Simulation summary

compound  space group  functional  volume scaling exponent of the magnetic moment  B [GPa]
monoclinic Nb1 Pd4 V1  C2/m, No. 12  r2SCAN meta-GGA  2.74  185
rhombohedral Sb1 Sc1 Te1 Y1  R3m, No. 160  r²SCAN+rVV10  1.46  66.5
FeRh5Ga4  P4/mmm  r2SCAN meta-GGA  0.42  212
orthorhombic Ca3 Ge2 La1  Pmc2_1, No. 26  r2SCAN meta-GGA  0.87  42.0
Y2FeAl8  P4/mmm  r2SCAN meta-GGA  2.03  86.7
triclinic F2 Ni1 S2  P-1, No. 2  r²SCAN+rVV10  0.54  36.9
orthorhombic Co2 Mn1 S4  Imma, No. 74  r2SCAN meta-GGA  0.84  86.1
orthorhombic Al6 Ir5 Mn1  Cmmm, No. 65  r2SCAN meta-GGA  4.63  227
trigonal Ba2 Ni3  P-3m1, No. 164  r²SCAN+rVV10  0.25  28.6
orthorhombic Mn1 Rh5  Cmmm, No. 65  r2SCAN meta-GGA  1.50  230
Hf2Fe3Ir  R-3m  r2SCAN meta-GGA  1.02  179
monoclinic Ca1 Fe1 Si2  P2_1/m, No. 11  r2SCAN meta-GGA  2.25  86.1